Within r2SCAN+rVV10, Cs2KSiF7 (space group P4/mbm) is found to have a magnetic moment per atom of 0.00 μB per atom.
SnZnLi2Se2S2 (space group Pc) was studied in r²SCAN, where its calculated band gap E_g equals 2.38 eV.
Within r²SCAN, Pt7Re (space group Fm-3m) is found to have a mean atomic volume of 15.2 Å³ per atom.
IrOsSiP7(11-1) (space group P21) was studied in r²SCAN (remark: may be polar), where its surface energy equals 1.58 J m-2.
Within r2SCAN+rVV10, InCdBr3 (space group Pnma) is found to have a bulk modulus B of 28 GPa.
Within r²SCAN, the (001) surface of MnFe6Co (space group P4/mmm) is found to have a surface energy of 1.82 J m-2.
Within r²SCAN, a neutral Ni vacancy in Hf2NiRuSb2 (space group I-42d) is found to have a change in net magnetic moment per vacancy of 0.00 μB.
Rh9N2H6As9S9 (space group P21) was studied in rev-vdW-DF2, where its volumetric mass density equals 6.35 g/cm^3 and its decomposition energy (negative if stable) equals 29 meV atom⁻¹.